| crystal | system | method | lowest zone-center optical phonon frequency (negative if imaginary) [cm⁻¹] |
|---|---|---|---|
| B2 SiRu | ε_biax = -0.8% in the (001) plane | PET-OMat-S (machine-learned potential) | 240.0 |